Computed values

Sr3CaAu2O4Cl2 (space group #6) by DFT-HSE06 → energy of mixing from Ca2AuO2Cl and Sr2AuO2Cl in the R-3m structure 7.080 meV/atom